revTPSS run on Al5P4As (I-4, #82) (remark: doubtful: it includes the strain energy of another functional's geometry) finished: ΔEf = -0.56 eV/atom
PET-OMAD-S (machine-learned potential) run on Cr3Si-type Mo3Al, neutral Mo-site vacancy (V_{Mo}), 32-atom supercell, Mo-rich conditions finished: defect formation enthalpy ΔHf = 3.36 eV
PBE run on W2Mo(010) surface (Cmmm, #65), t_film = 9.5 Å finished: WF = 4.03 eV
r²SCAN+D3(BJ) run on BiSbTe3 (R3m), sheet, 2 layers finished: theoretical min. direct gap = 0.623 eV
LDA run on CsCl-type YIr(110) surface, t_film = 4.8 Å finished: WF = 3.34 eV
MACE-MPA-0 (machine-learned potential) run on InScGaAlO6 (R3, #146) finished: bulk modulus B0 = 183 GPa
PET-MAD-S 1.6 (machine-learned potential) run on Cd3STe2(100) surface (I-4m2, #119), t_film = 9.1 Å finished: surface energy σ = 0.29 J m-2
HSE06@PBE run on In4AlP4Sb (I-4, #82) finished: theoretical Eg = 1.52 eV
HSE06@PBE run on In2SeS (P3m1), sheet, 2 layers finished: theoretical min. direct gap = 1.889 eV
MACE-MPA-0 (machine-learned potential) run on Cu2AlGaS4 (I-4) finished: atomic volume = 19.0 A^3/atom
PBEsol run on InGa2NAs2 (P3m1, #156), neutral O interstitial (O_{i}), vs. pure elements, 24 atoms/cell finished: defect formation enthalpy ΔHf = -0.75 eV
r2SCAN run on Hf2TaNbN4 (P-6m2), Sn substituting for Hf, 1 in 8 finished: cell length a = 3.040 Å, lattice parameter c = 11.20 Å, average distance from the dopant site to its 6 nearest neighbors = 2.396 Å, relative change in volume per atom = 1.480 %